Computed values

## monoclinic SnScTe$_3$ (P2$_1$/m, no. 11)
r2SCAN+rVV10 results
Te 5s-band center vs. E$_F$ (occupied states): -10.83 eV
number of electrons in occupied 5p states per Te atom: 4.4
Te 5p-band center vs. E$_F$ (occupied states): -2.22 eV